compound & symmetry & method & net moment [μB/atom] \\
\hline
NiGa5 & I4/mcm, tetragonal & DFT-PBEsol & 0.00 \\
TaVMo2B4 & Amm2 & DFT-r2SCAN & 0.00 \\